Formula	Case	Method	Shortest nonbonded distance from adsorbate C to surface N [Å]	Largest change in C-O bond length on adsorption [Å]
CO2 on an isolated h-BN monolayer (no support)	undissociated, 0.74 molecules/nm²	r2SCAN+rVV10	3.10	0.001